DFT results

ZrTiHf2O8 (#38) by PET-MAD-S 1.6 (machine-learned potential) (remark: doubtful: the cell and its end members may not have kept one structure) -> energy relative to the composition-weighted average of Hf3ZrO8 and Ti3ZrO8 in their Amm2 forms 24.37 meV atom⁻¹